{"formula": "Ge dangling bond (backed by three O) with As in place of the Ge near the interface of GeO2 on Ge(001)", "case": "3.6 Å deep in a-GeO2, measured from interface 2", "xc": "DFT-HSE06", "remark": "one site in one model; a nearby site is lower; a lower state of another sort isn't counted; not checked against measurements", "passivation reaction energy (negative if exothermic) exchanging atoms with grey As and Ge (Fermi level at mid-gap of Ge) [eV]": -0.55}